- sodium borohydride (NaBH₄) (space group P4₂/nmc, No. 137), calcium at the sodium position (CaNa): r2SCAN with HSE06 band edges number of singly occupied orbitals in the +1 charge state 0.00, number of singly occupied orbitals in the 0 charge state 1
- Nb₂RuPtSn₂ (space group I4̄2d, No. 122), (101) face, terminated by half a plane of NbSn over Pt, NbSn and Ru: DFT (r2SCAN) surface energy 2.2 J/m^2
- CdS₀.₆₂₅Te₀.₃₇₅ (space group P6₃mc, No. 186), random substitutional alloy: hybrid DFT (HSE06) calculated band gap Eg 1.6 eV
- CsK2Ho(PO4)2 (space group P-3m1), K vacancy, in the growth that favours it most: r2SCAN with HSE06 band edges (remark: further charges may be stable) formation energy for EF in the middle of the band gap -0.72 eV
- rhombohedral Al4C3 (space group R-3m), interstitial Al: r2SCAN with HSE06 band edges (remark: further charges may be stable) zero-phonon line for electron capture in charge state +3 1.15 eV, E_rel (e⁻ capture at q = +3) 0.39 eV, mean phonon energy Eph for capture of an electron by the +3 charge state 62 meV, S (Huang–Rhys, lower bound) for e⁻ capture at q = +3 6.2, classical electron capture barrier for charge state +3 0.37 eV, PL peak position for radiative electron capture by the +3 charge state 0.76 eV
- GaAl3Sb4 (space group P-43m), Ga vacancy: r2SCAN+rVV10 with HSE06 band edges (remark: further charges may be stable) (−/2−) defect level above the top of the valence band 0.57 eV, (−/2−) defect level below the bottom of the conduction band 0.56 eV, (2−/3−) defect level above the top of the valence band 0.82 eV, (2−/3−) defect level below the bottom of the conduction band 0.30 eV
- CsCd4As3 (space group P4/mmm), (101) surface, ending in half a plane of Cs over Cd: r2SCAN+rVV10 surface energy 0.5 J/m^2
- molybdenum sulfide selenide (MoSeS) (space group P3̄m1, No. 164), self-localized hole: r2SCAN+rVV10 (remark: no self-trapped carrier was found) self-trapping energy 0.00 eV
- Tl2SnSeS (space group P21/m): r2SCAN+rVV10 E_hull 14 meV per atom, cohesive energy 3.24 eV atom⁻¹, mass per unit volume 7.00 g/cm^3, heat of formation with spin-orbit effects included -0.400 eV atom⁻¹
- rutile SnO2 (space group P42/mnm), interstitial Co, in the growth that favours it most: r2SCAN with HSE06 band edges (remark: further charges may be stable) defect formation energy at the valence band maximum (q = +4) -4.37 eV, defect formation energy at the valence band maximum (q = +3) -4.56 eV, defect formation energy at the valence band maximum (q = +2) -2.95 eV
- Zn7P10 (space group Fdd2), Si on P's site, site 16b at 0.05 0.37 0.6: r2SCAN with HSE06 band edges (+/0) defect level above the top of the valence band 0.49 eV, (+/0) defect level below the bottom of the conduction band 1.63 eV, (0/−) defect level above the top of the valence band 0.52 eV, (0/−) defect level below the bottom of the conduction band 1.59 eV
- PrHo₃S₆ (space group P2₁/m, No. 11), vacancy on the sulfur sublattice (VS), 2e site at (0.48, 0.25, 0.11), most favorable growth conditions for the defect: r2SCAN with HSE06 band edges (remark: further charges may be stable) formation energy for EF in the middle of the band gap 0.07 eV
- CuZn₃InS₅ (space group P1, No. 1), copper antisite on the zinc site (CuZn), under growth conditions most conducive to the defect, on the 1a site at (0.99, 0.4, 0.79): r2SCAN with HSE06 band edges (remark: further charges may be stable) defect formation energy at the valence band maximum (q = 0) 0.45 eV, defect formation energy at the valence band maximum (q = -1) 1.04 eV, defect formation energy at the valence band maximum (q = -2) 4.00 eV
- TiF4 (space group Pnma), Ta on Ti's site, site 4c at 0.07 0.25 0.14: r2SCAN+rVV10 with HSE06 band edges (remark: further charges may be stable; Its formation energy is below zero at every Fermi level, so either the crystal takes up this defect in bulk, or a competing phase that would limit it isn't listed) number of singly occupied orbitals in the +1 charge state 0.00, number of singly occupied orbitals in the 0 charge state 1
- Ta (space group P-421m), (100) surface, ending in Ta over 2 Ta: DFT (r2SCAN) out-of-plane displacement of outer tantalum atoms (positive away from the slab centre) -0.14 Å
- RuZn₃ (space group I4/mmm, No. 139), (101) face, terminated by Zn over Zn and Ru: DFT (r2SCAN) vacuum work function 4.2 eV